First-principles data

gas-phase reaction AlBr3 → AlBr2 + Br
functional: rev-vdW-DF2//PBE0-D3(BJ)
remark: not checked against measurements
reaction enthalpy at 298 K: 384.9 kJ mol⁻¹

the gas-phase ligand exchange Ga(CH3)3 + SiH2Cl2 → Ga(CH3)2Cl + SiH2ClCH3
functional: ωB97M-V//ωB97X-D3(BJ)
remark: not checked against measurements
enthalpy of reaction at 298 K: -64.0 kJ mol⁻¹
free enthalpy of reaction ΔrG at 100 °C and 1 bar: -65.9 kJ mol⁻¹
free enthalpy of reaction ΔrG at 200 °C and 1 bar: -66.8 kJ mol⁻¹
free enthalpy of reaction ΔrG at 300 °C and 1 bar: -67.6 kJ mol⁻¹
free enthalpy of reaction ΔrG at 400 °C and 1 bar: -68.6 kJ mol⁻¹

gas-phase reaction RuBr3 + SiH4 → RuHBr2 + SiH3Br
functional: r2SCAN-D4//PBE0-D3(BJ)
remark: not checked against measurements
reaction enthalpy at 298 K: -20.9 kJ mol⁻¹

gas-phase reaction ScEt3 + H2O → ScEt2(OH) + C2H6
functional: ωB97M(2)//PBE0-D3(BJ)
remark: not checked against measurements
reaction enthalpy at 298 K: -201.4 kJ mol⁻¹

gas-phase reaction cyclo[C(CHCH3)CHCHCHCH] → cyclo[C(CCH2)CHCHCHCH] + H2
functional: PBE0-D3(BJ)
remark: not checked against measurements
reaction enthalpy at 298 K: 184.2 kJ mol⁻¹
ΔS_rxn (298 K, 1 bar): 116 J/(mol K)

gas-phase reaction CoCl2 + NH3 → CoCl(NH2) + HCl
functional: ωB97M-V//PBE0-D3(BJ)
remark: not checked against measurements
reaction enthalpy at 298 K: 103.5 kJ mol⁻¹
Gibbs energy change on reaction at 298 K and 1 bar: 99 kJ mol⁻¹
Gibbs energy change on reaction at 500 K and 1 bar: 96 kJ mol⁻¹
Gibbs energy change on reaction at 700 K and 1 bar: 93 kJ mol⁻¹

abstraction reaction B(CH₃)₃ + H → B(CH₂)(CH₃)₂ + H₂ in the gas phase
functional: CCSD(T)//ωB97X-D3(BJ)
enthalpy of reaction at 298 K: -34.5 kJ mol⁻¹

homogeneous gas-phase silylation step IrH(CO)₄ + SiH₄ → Ir(SiH₃)(CO)₄ + H₂
functional: ωB97M-V//ωB97X-D3(BJ)
remark: not checked against measurements
enthalpy of reaction at 298 K: -21.7 kJ mol⁻¹
free enthalpy of reaction ΔrG at 100 °C and 1 bar: -13.5 kJ mol⁻¹
free enthalpy of reaction ΔrG at 200 °C and 1 bar: -11.2 kJ mol⁻¹
free enthalpy of reaction ΔrG at 300 °C and 1 bar: -9.0 kJ mol⁻¹
free enthalpy of reaction ΔrG at 400 °C and 1 bar: -7.1 kJ mol⁻¹

gas-phase reaction Rh(acac)(C2H4)2 + H2 → RhH(C2H4)2 + Hacac, acac: acetylacetonato
functional: PBE0-D3(BJ)
remark: not checked against measurements
reaction enthalpy at 298 K: 116.8 kJ mol⁻¹
ΔS_rxn at 298 K and 1 bar: 96 J/(mol K)

the gas-phase oxidative addition Mo(CH2CHCH2)Cp(CO) + HI → MoH(CH2CHCH2)CpI(CO)
functional: ωB97M-V//ωB97X-D3(BJ)
remark: this method missed its lab check on transition metals' reaction enthalpies
enthalpy of reaction at 298 K: -130.6 kJ mol⁻¹
free enthalpy of reaction ΔrG at 100 °C and 1 bar: -70.7 kJ mol⁻¹
free enthalpy of reaction ΔrG at 200 °C and 1 bar: -54.5 kJ mol⁻¹
free enthalpy of reaction ΔrG at 300 °C and 1 bar: -38.2 kJ mol⁻¹
free enthalpy of reaction ΔrG at 400 °C and 1 bar: -22.0 kJ mol⁻¹

gas-phase reaction Se(SiMe3)2 + H2O → Se(SiMe3)(OH) + SiHMe3
functional: ωB97M(2)//PBE0-D3(BJ)
remark: not checked against measurements
reaction enthalpy at 298 K: 191.9 kJ mol⁻¹

gas-phase reaction Hf(vinyl)4 → HfH(vinyl)3 + C2H2
functional: ωB97M(2)//PBE0-D3(BJ)
remark: not checked against measurements
reaction enthalpy at 298 K: 176.2 kJ mol⁻¹

gas-phase reaction CH2CHCHCH2 → CH2CHCCH + H2
functional: rev-vdW-DF2//PBE0-D3(BJ)
remark: not checked against measurements
reaction enthalpy at 298 K: 177.2 kJ mol⁻¹

gas-phase reaction CF2O → CFO + F
functional: optB88-vdW//PBE0-D3(BJ)
reaction enthalpy at 298 K: 510.9 kJ mol⁻¹

gas-phase reaction BH2N(CH3)2 → BH2N(CH2)(CH3) + H
functional: ωB97M(2)//PBE0-D3(BJ)
remark: not checked against measurements
reaction enthalpy at 298 K: 395.0 kJ mol⁻¹

gas-phase reaction Al(N(CH3)2)2(iPr-amd) → Al(N(CH3)2)2 + iPr-amd, iPr-amd: N,N'-diisopropylacetamidinate
functional: CCSD(T)//PBE0-D3(BJ)
remark: not checked against measurements
reaction enthalpy at 298 K: 498.6 kJ mol⁻¹

gas-phase reaction GaMe2(NHtBu) → GaMe2(NH2) + Me2C=CH2
functional: PBE0-D3(BJ)
remark: not checked against measurements
reaction enthalpy at 298 K: 65.0 kJ mol⁻¹
ΔS_rxn at 298 K and 1 bar: 188 J/(mol K)

the gas-phase silylation AlH(CH3)2 + Si2Cl6 → Al(SiCl3)(CH3)2 + SiHCl3
functional: r2SCAN-D4//ωB97X-D3(BJ)
remark: not checked against measurements
enthalpy of reaction at 298 K: -16.3 kJ mol⁻¹

exchange reaction PtCl₂(CO)₂(g) + Zn(C₂H₅)₂(g) → Pt(C₂H₅)Cl(CO)₂(g) + Zn(C₂H₅)Cl(g)
functional: PBE0-D3(BJ)//ωB97X-D3(BJ)
remark: not checked against measurements
enthalpy of reaction at 298 K: -108.9 kJ mol⁻¹

gas-phase reaction cyclo[CH(CH3)CH2CH2CH2CH2] → cyclo[CH(CH3)CH2CH2CHCH] + H2
functional: ωB97M-V//PBE0-D3(BJ)
remark: not checked against measurements
reaction enthalpy at 298 K: 118.0 kJ mol⁻¹

the gas-phase reaction WBr3 → WBr2 + Br
functional: PBE0-D3(BJ)
remark: not checked against measurements; a ground state's spin is unsure
reaction enthalpy at 298 K: 363.6 kJ mol⁻¹
ΔS_rxn (298 K, 1 bar): 138 J/(mol K)

the gas-phase reaction CdH2 → Cd + H2
functional: PBE0-D3(BJ)
remark: not checked against measurements
reaction enthalpy at 298 K: -46.7 kJ mol⁻¹
ΔS_rxn at 298 K and 1 bar: 89 J/(mol K)

abstraction ZrCl₄(g) + SiCl₃(g) → ZrCl₃(g) + SiCl₄(g)
functional: CCSD(T)//ωB97X-D3(BJ)
remark: the same calculation in ωB97M-V missed its lab check on transition metals' reaction enthalpies
enthalpy of reaction at 298 K: 19.0 kJ mol⁻¹

gas-phase reaction SnH3(NiPr2) → SnH3(NHiPr) + propene
functional: r2SCAN-D4//PBE0-D3(BJ)
remark: not checked against measurements
reaction enthalpy at 298 K: 61.2 kJ mol⁻¹

abstraction reaction ScCl₃ + H → ScCl₂ + HCl in the gas phase
functional: CCSD(T)//ωB97X-D3(BJ)
remark: the same calculation in ωB97M-V missed its lab check on transition metals' reaction enthalpies
enthalpy of reaction at 298 K: 85.3 kJ mol⁻¹

insertion ScCl₃(g) + SiF₂(g) → Sc(SiClF₂)Cl₂(g)
functional: PW6B95-D3(BJ)//ωB97X-D3(BJ)
remark: the same calculation in ωB97M-V missed its lab check on transition metals' reaction enthalpies; the bond is only partly broken in the product
enthalpy of reaction at 298 K: -75.1 kJ mol⁻¹

the gas-phase reaction Ru(cyclo[CHCHCHCHN])(EtCp) + Si(OH)(OSiH3)3 → Ru(EtCp)(OH) + Si(OSiH3)3(cyclo[NCHCHCHCH]), second reactant: a molecular model of a lone silanol; surface modeled: silica
functional: ωB97M-V//ωB97X-D3(BJ)
remark: not checked against measurements
enthalpy of reaction at 298 K: 220.4 kJ mol⁻¹
free enthalpy of reaction ΔrG at 100 °C and 1 bar: 214.3 kJ mol⁻¹
free enthalpy of reaction ΔrG at 200 °C and 1 bar: 213.3 kJ mol⁻¹
free enthalpy of reaction ΔrG at 300 °C and 1 bar: 212.4 kJ mol⁻¹
free enthalpy of reaction ΔrG at 400 °C and 1 bar: 211.6 kJ mol⁻¹

the gas-phase reaction W(OEt)6 + NH3 → W(NH2)(OEt)5 + EtOH
functional: ωB97M(2)//PBE0-D3(BJ)
remark: not checked against measurements
reaction enthalpy at 298 K: 52.7 kJ mol⁻¹

gas-phase reaction Al(CH3CH(CH2)CH3)I2 → Al(CH3CHCH2)I2 + CH3
functional: PBE0-D3(BJ)
remark: not checked against measurements
reaction enthalpy at 298 K: 312.5 kJ mol⁻¹
ΔS_rxn (298 K, 1 bar): 169 J/(mol K)

reaction of RhCl₃ with HCOOH to form Rh(HCOO)Cl₂ and HCl in the gas phase
functional: CCSD(T)//ωB97X-D3(BJ)
remark: the same calculation in ωB97M-V missed its lab check on transition metals' reaction enthalpies; a ground state's spin is unsure; a large T1 diagnostic
enthalpy of reaction at 298 K: -21.6 kJ mol⁻¹

gas-phase reaction Rh(iPr-amd)(CO)2 + NH3 → Rh(NH2)(CO)2 + HiPr-amd, iPr-amd: N,N'-diisopropylacetamidinato
functional: CCSD(T)//PBE0-D3(BJ)
remark: not checked against measurements
reaction enthalpy at 298 K: 152.9 kJ mol⁻¹

gas-phase reaction Zn(NiPr2)2 → ZnH(NiPr2) + iPrN=CMe2
functional: PBE0-D3(BJ)
remark: not checked against measurements
reaction enthalpy at 298 K: 93.3 kJ mol⁻¹
ΔS_rxn at 298 K and 1 bar: 202 J/(mol K)